Calculated properties

Calculations on initially bare α-MoO3(010), after adsorbing 3.1 HF per nm² (1.29 nm² cell) with r²SCAN+rVV10 (remark: from a provisional projection; the slab may be too thin) yield an average H–F ICOHP of added H bonded to 1 F of -8.94 eV and an avg. H-F bond order from ICOBI, added H on 1 F of 0.61.